GeSi3O8 in P2/m, -0.8% uniaxial strain along [100] by DFT-PBEsol -> longest distance from Ge to its first shell of neighbours 1.921 Å, mean transverse strain 0.239 %
trigonal BiGaGe$_2$Se$_5$ in #156 by rev-vdW-DF2 -> volume 24.0 Å³/atom
tetragonal CaSe$_6$SnZr$_2$ in #123 by DFT-PBE -> density 4.757 g/cm³, mean distance to the nearest neighbour 2.825 Å, lattice constant a 5.219 Å, lattice constant c 10.44 Å, mean distance from the Se site to its 2 nearest neighbours 2.610 Å
trigonal ordered In$_{0.25}$Ga$_{0.625}$Al$_{0.125}$P in #156 by DFT-PBEsol -> computed smallest direct gap 0.674 eV